Computed values

Ag2SiSe3 (P21/c) (on the lattice of Ag2SiS3) was studied in DFT-r2SCAN, where its lowest optical phonon at the zone centre (negative if imaginary) equals 17.89 cm⁻¹.